First-principles data

(10-10)-oriented Fe3Al2Ge surface (P63/mmc), 8.4 Å slab / HSEsol / magnetic moment: 1.3 μB/atom
CoNi2Zn (R-3m), (11-20) surface, 7.5 Å film / vdW-DF2 / magnetic moment: 0.6 μB/atom
(11-20)-oriented GdCuO2 surface (R-3m), 5.4 Å slab / PBEsol+SOC / magnetic moment: 1.7 μB/atom
Mg2Sc2Co (I4/mmm), (101) surface, 12.3 Å film / PBEsol+SOC / magnetic moment: 0.1 μB/atom
(001)-oriented CoSeS surface (P213), 5.6 Å slab / PBEsol+SOC / magnetic moment: 0.3 μB/atom
(110)-oriented Co5Ga4Ge surface (P4/mmm), 8.0 Å slab / HSE06 hybrid DFT / magnetic moment: 0.7 μB/atom
PdCo2NiGe2 (P3m1) / DFT (PBEsol) / magnetic moment: 0.1 μB/atom
(100)-oriented ScCoFeGe2 surface (I-4m2), 5.8 Å slab / DFT-LDA / magnetic moment: 0.3 μB/atom